Computed values

compound & system & method & remark & dopant formation energy with H$_2$O and hexagonal La$_2$O$_3$ as sources and monoclinic HfO$_2$ as sink [eV per La] & change in vacuum-level discontinuity on dopant incorporation (surface near the dopants minus remote surface) [eV] \\
\hline
vacuum-separated Hf$_{0.5}$Zr$_{0.5}$O$_2$ (010) slab containing 6 cation planes and constructed from the non-centrosymmetric orthorhombic structure (space group Pca2_1) & polar axis c, Hf and Zr in alternate planes, 2×1 cell, bare, doped with 1 La for Hf and 1 interstitial H per 53 Å² cell, dopants in the outermost cation layer & r²SCAN+rVV10 & not checked against measurements & -2.313 & -1.76 \\